Relaxed structures from a DFT study of an O vacancy near the interface of orthorhombic HfO2(100) on amorphous SiO2

They can include metastable forms and reference structures, such as a clean host or a free molecule. Learned potentials proposed many of the starting structures, and made any amorphous part.

A periodic cell (Hf100O347Si74), relaxed in HSE06:
521
Lattice="11.312 11.2991 0 -11.2096 11.2991 0 0 0 25.829" pbc="T T T"
O -1.609 7.973 0.014
O -0.081 10.217 0.037
O -0.044 21.521 0.029
O 2.885 6.022 0.109
O -4.481 12.359 0.097
O 2.916 17.303 0.149
O -6.331 7.644 0.216
O 4.949 7.658 0.224
O 6.773 12.387 0.159
O -1.933 13.181 0.25
O 0.363 6.777 0.302
O -4.027 8.841 0.258
O 7.251 8.858 0.29
O 9.332 13.217 0.3
O 0.391 18.053 0.306
O -8.813 10.918 0.382
O 2.455 10.93 0.384
O 4.915 15.444 0.429
O -6.319 15.457 0.406
Hf -8.81 13.134 0.947
Hf 2.453 13.134 0.941
Hf -2.136 15.394 0.934
Hf -2.174 4.124 0.955
Hf 1.108 4.974 0.96
Hf 1.136 16.251 0.958
Hf -7.718 9.289 1.082
Hf 3.554 9.308 1.098
Hf -0.004 8.57 1.193
Hf -4.454 10.688 1.242
Hf 0.041 19.864 1.172
Hf 4.616 5.881 1.271
Hf 6.81 10.698 1.271
Hf -5.321 14.084 1.321
Hf 4.663 17.176 1.282
Hf -3.067 7.377 1.398
Hf -0.788 11.904 1.423
Hf 10.477 11.907 1.433
Hf 5.932 14.096 1.363
Hf -3.01 18.668 1.398
O -2.505 10.7 1.742
O -0.382 3.713 1.847
O 8.759 10.714 1.759
O -6.981 12.906 1.777
O 4.273 12.902 1.789
O -0.35 14.987 1.844
O -4.712 6.184 1.874
O 1.862 8.431 1.892
O -4.659 17.49 1.875
O 1.899 19.721 1.891
O 0.94 1.089 2.447
O 2.018 3.382 2.435
O -5.943 10.053 2.391
O 5.32 10.053 2.41
O 0.991 12.388 2.447
O -3.546 14.618 2.396
O 7.724 14.624 2.424
O 2.06 14.688 2.437
O -1.32 19.199 2.541
O -2.408 5.594 2.572
O 3.186 5.56 2.618
O -7.115 7.878 2.641
O -1.376 7.903 2.552
O 4.156 7.872 2.648
O -2.357 16.882 2.575
O -0.269 10.19 2.67
O -4.742 12.314 2.697
O 6.511 12.318 2.729
O 3.261 16.861 2.654
O -0.213 21.483 2.665
O 0.715 6.131 2.935
O 0.767 17.411 2.94
O -3.782 8.63 2.986
O 7.487 8.627 2.995
O -8.243 10.682 3.016
O 3.019 10.68 3.021
O -5.92 15.3 3.013
O 5.343 15.291 3.041
O -1.491 1.627 3.108
O -1.447 12.919 3.1
Hf 0.26 2.837 3.607
Hf -4.233 5.094 3.641
Hf 2.417 7.296 3.607
Hf -6.614 11.809 3.588
Hf 4.643 11.81 3.605
Hf 0.309 14.13 3.607
Hf -4.182 16.39 3.631
Hf 2.463 18.59 3.607
Hf -2.025 9.655 3.704
Hf 9.241 9.653 3.706
Hf 3.424 4.053 3.994
Hf -0.998 6.278 4.012
Hf -5.629 8.555 3.955
Hf 5.64 8.552 3.964
Hf -10 10.829 3.973
Hf 1.259 10.833 3.975
Hf -3.292 13.102 4.007
Hf 7.974 13.107 4.019
Hf 3.468 15.353 4.014
Hf -0.948 17.569 4.013
O -0.957 4.224 4.52
O -5.459 6.499 4.48
O 5.808 6.494 4.481
O 1.253 8.751 4.499
O -3.196 11.055 4.519
O 8.072 11.054 4.529
O -7.72 13.262 4.454
O 3.535 13.261 4.468
O -0.903 15.516 4.525
O 1.303 20.045 4.504
O 0.512 1.28 5.013
O -1.729 8.072 5.043
O -6.216 10.315 5.007
O 5.048 10.314 5.018
O 0.559 12.58 5.021
O -3.934 14.851 5.04
O -1.676 19.367 5.043
O 2.749 5.798 5.093
O 7.324 14.855 5.053
O 2.786 17.098 5.109
O 1.673 3.534 5.206
O -2.827 5.804 5.198
O -7.336 8.047 5.239
O 3.932 8.047 5.246
O -0.587 10.336 5.246
O 1.721 14.829 5.224
O -2.773 17.098 5.207
O -0.535 21.632 5.246
O -5.055 12.593 5.295
O 6.208 12.592 5.312
O 0.179 6.512 5.715
O -4.34 8.793 5.674
O 6.924 8.788 5.684
O -8.805 11.043 5.711
O 2.455 11.045 5.717
O -2.084 13.316 5.749
O -6.553 15.545 5.711
O 4.702 15.546 5.721
O 0.223 17.804 5.724
O 9.181 13.321 5.753
Hf -2.197 4.07 6.28
Hf 4.557 6.314 6.264
Hf 0.071 8.596 6.253
Hf -4.443 10.849 6.261
Hf 6.822 10.848 6.271
Hf -8.918 13.088 6.258
Hf 2.34 13.085 6.271
Hf -2.146 15.363 6.282
Hf 4.596 17.617 6.266
Hf 0.12 19.889 6.256
Hf 1.356 5.109 6.642
Hf -3.184 7.395 6.581
Hf -7.633 9.632 6.601
Hf 3.634 9.635 6.605
Hf -0.893 11.922 6.603
Hf 10.37 11.922 6.599
Hf -5.381 14.163 6.649
Hf -3.126 18.689 6.589
Hf 5.877 14.163 6.657
Hf 1.399 16.405 6.656
O -4.872 6.203 7.108
O 1.91 8.517 7.127
O -4.812 17.5 7.114
O 1.956 19.815 7.135
O -0.367 3.963 7.162
O -2.626 10.783 7.155
O 8.637 10.786 7.167
O -7.102 13.034 7.176
O 4.152 13.037 7.19
O -0.327 15.257 7.185
O 0.825 1.133 7.579
O -1.405 7.928 7.621
O -5.876 10.199 7.631
O 5.386 10.203 7.64
O 0.874 12.431 7.598
O -1.351 19.222 7.632
O 3.139 5.641 7.672
O -3.608 14.723 7.705
O 7.65 14.725 7.704
O 3.183 16.936 7.677
O -2.524 5.662 7.812
O -7.008 7.938 7.841
O 4.26 7.941 7.845
O -0.267 10.171 7.802
O -2.465 16.955 7.836
O -0.216 21.468 7.8
O 1.98 3.377 7.908
O -4.72 12.451 7.94
O 2.018 14.675 7.935
O 6.538 12.453 7.951
O 0.764 6.239 8.333
O -3.771 8.522 8.322
O 7.497 8.525 8.329
O 0.807 17.531 8.348
O -1.525 1.74 8.412
O -8.199 10.774 8.36
O 3.06 10.773 8.37
O -1.479 13.037 8.419
O -5.973 15.237 8.418
O 5.277 15.234 8.424
Hf 0.179 2.868 8.922
Hf -4.352 5.193 8.891
Hf 2.493 7.398 8.858
Hf -2.08 9.695 8.855
Hf 9.189 9.692 8.86
Hf -6.494 11.931 8.93
Hf 4.761 11.936 8.945
Hf 0.224 14.158 8.942
Hf -4.29 16.489 8.903
Hf 2.541 18.682 8.868
Hf -10.045 10.772 9.136
Hf 1.213 10.784 9.148
Hf -1.096 6.388 9.159
Hf -1.043 17.681 9.188
Hf 3.409 4.019 9.332
Hf -5.591 8.661 9.274
Hf 5.677 8.668 9.279
Hf -3.322 13.209 9.334
Hf 7.946 13.211 9.329
Hf 3.456 15.304 9.349
O 1.209 8.733 9.646
O -5.601 6.567 9.678
O 5.68 6.574 9.683
O 1.256 20.018 9.654
O -0.992 4.325 9.807
O -3.043 11.208 9.926
O 8.24 11.214 9.94
O -0.904 15.618 9.878
O -7.698 13.249 9.963
O 3.544 13.236 9.989
O 0.622 1.212 10.088
O 0.645 12.51 10.127
O 2.721 5.814 10.238
O -1.708 8.127 10.205
O -6.125 10.427 10.223
O 5.146 10.431 10.229
O 2.752 17.09 10.245
O -1.646 19.422 10.219
O -0.609 10.331 10.329
O -0.547 21.629 10.334
O -2.89 5.944 10.368
O -3.933 14.996 10.407
O 7.319 14.997 10.391
O -2.825 17.231 10.395
O -7.404 8.156 10.516
O 3.868 8.168 10.519
O 1.595 3.53 10.601
O -5.062 12.749 10.593
O 6.206 12.748 10.597
O 1.637 14.802 10.649
O -4.298 8.918 10.941
O 6.975 8.919 10.947
O -0.002 6.535 10.992
O -6.582 15.591 11.038
O 4.677 15.58 11.041
O 0.044 17.816 11.042
O -2.153 2.201 11.13
O -9 10.815 11.1
O 2.244 10.818 11.116
O -2.11 13.488 11.135
Hf 4.439 6.386 11.424
Hf 0.111 8.625 11.409
Hf 4.466 17.665 11.423
Hf 0.171 19.923 11.424
Hf -2.255 4.258 11.468
Hf -9.047 12.849 11.484
Hf 2.186 12.853 11.531
Hf -2.194 15.535 11.513
Hf -4.558 10.926 11.635
Hf 6.708 10.924 11.642
Hf 10.004 11.712 11.644
Hf -1.249 11.71 11.653
Hf 1.232 5.261 11.839
Hf -3.075 7.525 11.808
Hf -3.01 18.829 11.825
Hf 1.23 16.492 11.893
O -4.92 6.322 12.135
Hf -5.323 14.347 12.088
Hf 5.946 14.341 12.085
O -4.857 17.641 12.15
O 1.801 8.209 12.281
Hf -7.93 9.463 12.288
Hf 3.319 9.47 12.302
O 1.856 19.516 12.296
O -0.445 3.989 12.489
O -2.826 11.05 12.546
O 0.29 1.492 12.589
O 8.441 11.053 12.555
O 0.318 12.749 12.663
O -0.455 15.195 12.677
O 2.997 5.82 12.817
O -1.411 8.144 12.847
O 3.015 17.077 12.812
O -0.312 10.265 12.888
O -7.748 12.327 12.933
O -1.355 19.476 12.867
O -0.24 21.596 12.896
O -2.511 5.784 12.952
O -6.109 10.363 13.044
O 5.156 10.36 13.049
O 3.513 12.311 12.952
O -2.455 17.092 12.973
O -6.675 7.697 13.145
O -5.135 12.566 13.098
O 6.132 12.561 13.097
O 1.894 3.301 13.246
O 4.597 7.724 13.155
O -3.759 15.094 13.216
O 7.512 15.083 13.207
O 1.919 14.553 13.305
Si 0.286 2.88 13.39
Si -5.19 7.187 13.544
O -4.007 8.231 13.513
O 7.268 8.248 13.529
Si 6.079 7.212 13.559
Si 0.31 14.078 13.598
O -6.67 14.743 13.566
O 4.589 14.723 13.557
Si -6.437 11.818 13.746
O 0.793 5.855 13.756
Si 4.836 11.813 13.754
O 0.833 17.116 13.803
Si -0.98 9.25 13.974
Si -0.903 20.584 13.987
Si -3.46 5.138 14.12
Si -3.417 16.448 14.129
O -8.545 9.848 14.161
O 2.687 9.861 14.164
Si 2.263 6.152 14.308
Si 2.318 17.405 14.316
Si 3.165 3.544 14.36
Si 3.225 14.803 14.37
O -4.803 5.976 14.592
O -4.751 17.295 14.606
O -0.273 2.694 14.842
O 0.278 8.721 14.817
O 0.355 20.02 14.813
O -2.132 9.598 15.052
O 9.18 9.664 15.082
O 2.892 4.918 15.155
O 2.497 7.465 15.202
Si 1.841 8.957 15.181
O 2.957 16.179 15.166
O 2.581 18.727 15.177
Si 1.93 20.215 15.159
O -6.466 11.981 15.373
O 4.839 11.971 15.383
O -2.572 5.009 15.46
O 2.944 13.632 15.454
O -8.345 13.685 15.453
O -2.525 16.296 15.467
Si -0.081 13.257 15.814
O 0.378 11.705 15.86
O -10.823 11.623 15.958
Si -0.23 1.79 16.177
O -1.668 13.237 16.19
Si -7.11 13.143 16.335
Si 4.184 13.125 16.348
O -1.778 7.387 16.427
O -1.817 18.715 16.399
O -6.128 14.437 16.517
O 5.115 14.46 16.513
Si -2.12 8.972 16.559
O 9.537 12.889 16.597
Si -2.051 20.31 16.577
Si -1.874 5.801 16.7
O 1.723 9.643 16.67
Si -1.834 17.135 16.683
O 1.849 20.826 16.679
O 0.7 14.161 16.916
O -0.477 5.054 17.04
O -0.376 16.496 16.966
Si 0.476 10.605 17.07
Si 0.622 21.779 17.123
O 0.561 2.667 17.277
O -3.556 9.153 17.341
O -0.914 9.772 17.309
O -3.699 14.35 17.313
O 7.538 14.409 17.306
O 7.74 9.244 17.372
O -0.797 20.998 17.361
Si -2.374 13.527 17.624
Si -5.154 14.85 17.738
Si 6.079 14.919 17.727
O -7.554 12.722 17.841
O 3.752 12.694 17.857
Si 8.731 13.498 17.85
Si -0.034 15.214 17.907
Si -0.197 3.842 18.092
O -2.655 5.604 18.084
O -5.105 16.423 18.137
O 6.127 16.496 18.124
O -2.569 16.86 18.081
O 0.691 11.483 18.427
O -2.756 12.184 18.425
O -10.363 11.308 18.478
O -1.333 14.422 18.483
O -1.543 3.129 18.682
O 8.107 12.282 18.693
Si -4.249 8.946 18.819
Si 7.079 8.946 18.846
Si -3.946 5.858 18.98
O -5.631 14.003 19.027
O 5.6 14.092 19.026
Si -3.871 17.115 18.966
O -5.864 9.017 19.124
O 7.294 7.396 19.174
O 5.48 9.11 19.18
O 0.846 15.64 19.172
O 0.699 4.334 19.313
O -3.946 7.433 19.266
Si -6.972 13.149 19.309
Si 4.312 13.171 19.321
O 1.336 6.891 19.641
O 1.319 18.197 19.63
O 0.75 9.408 19.833
O -3.598 10.075 19.772
Si -2.715 11.42 19.848
O 7.853 9.925 19.875
Si 0.331 10.945 19.914
Si 8.502 11.394 19.976
O 0.58 20.66 20.045
Si 0.406 22.244 19.954
O 10.08 11.312 20.101
O -6.564 11.81 20.083
O 4.784 11.874 20.132
O -1.226 11.023 20.234
Si 1.186 5.442 20.345
Si 1.248 16.719 20.283
O -3.817 5.116 20.401
O -8.208 8.705 20.404
O -7.89 13.982 20.369
O 3.339 13.973 20.357
O -3.732 16.428 20.414
Si 1.591 8.24 20.498
O 3.146 8.673 20.459
Si 1.568 19.515 20.537
Si -6.601 8.759 20.565
Si 4.744 8.809 20.613
O 2.637 5.1 20.926
O 2.712 16.415 20.862
O -3.221 12.398 21.017
O -10.131 11.738 21.109
O 1.064 11.755 21.088
O 5.138 15.638 21.216
O -6.113 15.693 21.186
O -6.087 7.416 21.316
O 5.302 7.472 21.334
O 7.996 12.163 21.275
Si 3.592 3.92 21.415
Si 3.617 15.211 21.4
O 0.187 5.562 21.617
O 0.262 16.764 21.58
O -6.197 9.894 21.651
O 5.1 9.953 21.707
Si -6.505 11.464 21.664
Si 4.748 11.516 21.714
Si 6.639 15.935 21.677
Si -4.614 15.961 21.681
O 0.956 8.021 21.982
O 1.068 19.199 22.046
O 7.317 14.585 22.222
O 3.311 11.75 22.346
Si -3.927 13.007 22.31
O -3.977 14.606 22.251
O -7.89 11.751 22.391
O -5.391 12.344 22.428
Si 7.287 12.994 22.42
Si -9.467 11.964 22.546
Si 1.738 11.964 22.526
O 5.78 12.433 22.552
O -4.77 5.778 22.823
Si 0.431 6.687 22.764
O -4.693 17.086 22.844
Si 0.493 17.859 22.769
Si -5.811 7.022 22.865
Si 5.508 7.053 22.884
O 3.401 3.677 23.012
O 3.382 14.982 22.991
O 1.428 2.139 23.136
O 1.426 13.432 23.131
O 4.109 6.748 23.611
O -10 10.888 23.646
O 1.239 10.886 23.64
O -0.863 17.985 23.634
O 4.126 17.991 23.628
O -0.909 6.773 23.655
O -5.107 8.224 23.717
O 6.213 8.243 23.749
O -3.099 12.703 23.682
O 1.631 6.329 23.765
O 8.138 12.729 23.773
O 1.661 17.497 23.81
Si 2.538 2.857 24.118
Si 2.545 14.148 24.105
Si 2.839 6.999 24.618
Si 2.855 18.243 24.632
O 3.357 13.046 24.936
O -7.875 13.051 24.959
O 2.686 19.765 25.145
Si -1.103 6.435 25.244
O 2.678 8.513 25.151
Si -5.401 8.676 25.22
Si 5.884 8.694 25.244
Si -10.111 11.065 25.23
Si 1.156 11.064 25.228
Si -3.291 13.201 25.191
Si -1.064 17.707 25.236
Si 7.961 13.234 25.268
O 1.884 3.58 25.477
O -0.61 4.795 25.51
O 1.915 14.868 25.475
O -0.573 16.066 25.506
O -6.07 10.096 25.612
O 5.214 10.115 25.632
O -3.781 14.695 25.575
O 7.469 14.729 25.628
O 0.59 1.23 25.752
O -2.649 5.888 25.799
O 0.641 12.525 25.752
O -2.607 17.17 25.803
O -1.563 19.255 25.816
